Computed values

Within r2SCAN, Hf8N5 (P-4m2, no. 115) is found to have an elongation ratio of the Wulff shape of 1, a flatness of the equilibrium crystal habit of 1.02, a fraction of the Wulff shape covered by the predominant {hkl} family of 54.2 %, a weighted surface energy of the Wulff shape of 1.86 J/m², an energy of formation of a 5 nm nanocrystal of -1.246 eV/atom and an ECS sphericity of 0.87.
NaGdO2 (I41/amd) was studied in r2SCAN, where its elongation ratio of the Wulff shape equals 1, its flatness of the equilibrium crystal habit equals 1.016, its fraction of the Wulff shape covered by the predominant {hkl} family equals 54 %, its weighted surface energy of the Wulff shape equals 0.80 J/m², its energy of formation of a 5 nm nanocrystal equals -2.856 eV/atom and its ECS sphericity equals 0.88.